| compound | symmetry | functional | remark | result |
|---|---|---|---|---|
| Mg2AgGa3 | Pmm2 | r²SCAN | metallic, and in good metals electrons carry most of the heat | B/G 3.48; longitudinal sound velocity v$_{L}$ 4.01 km/s; shear sound velocity 1.83 km/s; mean sound velocity v$_{m}$ 2.06 km/s; characteristic Debye temperature Θ 234 K; minimum lattice thermal conductivity 0.62 W/(m·K) |
| orthorhombic SrZnOS | P2$_{1}$2$_{1}$2$_{1}$, #19 | r²SCAN | - | EFG V$_{zz}$ (Sr) -6.55 ×10²¹ V/m²; η$_{Q}$(Sr) 0.29; magnitude of the Sr quadrupole coupling constant 48.3 MHz; Sr NQR frequency ν$_{NQR}$ (highest line) 8.00 MHz; EFG V$_{zz}$ (Zn) -3.56 ×10²¹ V/m²; η$_{Q}$(Zn) 0.70 |